## amorphous Si$_3$N$_4$ at surface coverages of 4.3 nm⁻² for NH$_2$ and 4.3 nm⁻² for NH, band of the symmetric N-H stretch of weakly hydrogen-bonded NH2 bonded to Si (one mode per cell), 1.2 nm² cell
r2SCAN+rVV10 results
remark: such values missed their lab check in r2SCAN+rVV10; one small patch, and a learned potential made the glass; rough for a hydrogen-bonded group
anharmonic wavenumber estimated from a Morse potential: 3283 cm-1